First-principles data

HISS predicts that H_i defect in amorphous Al-Sn-Zn oxide, cation ratio Al:Sn:Zn = 1:2:4 (mean over sites) (remark: a learned potential made the glass; not checked against measurements; in r2SCAN it would probably ionise first at some sites) has a lowest single-hop barrier (charge -1, H moves among the metals) of 0.79 eV.